Task: estimate the HSE result for the H-decorated V_O near the interface between SiO2 and the polar GaN surfaces (1.4 Å into the amorphous SiO2 from interface 2, the N face, (000-1), of GaN against SiO2) (remark: one site in one model; a metastable level; the passivant doesn't stay bonded at the defect; a nearby site is lower; a lower state of another sort isn't counted; this method missed its lab check).
Answer: transition level above valence band of GaN (+2/+1) 0.91 eV

Task: estimate the TASK result for a Ga dangling bond (backed by three N) with added Br near the interface of Si3N4 on the polar faces of GaN (0.6 Å into the GaN from interface 1, the Ga face, (0001), of GaN against Si3N4) (remark: one site in one model; a metastable level in HSE06; the glass itself may hold the carrier; a lower structure may be missing; the passivant also bonds to other atoms; the carrier is trapped on other atoms nearby; the same calculation in HSE06 missed its lab check).
Answer: transition level above valence band of GaN (+1/0) 0.20 eV